Computed values

1. α-cristobalite SiO2(101) with 4.9 single silanols per nm², surface O atom (bonded to H and Si, and to Co of the adsorbate; donating an H bond to O; 0.3 Å below the adsorbate-free surface's top heavy atom) beside the adsorbed product of the step Co(CO)3(NO) → Co(CO)2(NO)* + CO, coverage 0.61 per nm²: r2SCAN+rVV10 (remark: the product may have lower forms) bonded O–H distance 0.97 angstrom, bonded O–Si distance 1.65 angstrom, surface–adsorbate O–Co bond length 2.09 angstrom, H-to-acceptor separation in the H bond donated to oxygen 2.27 angstrom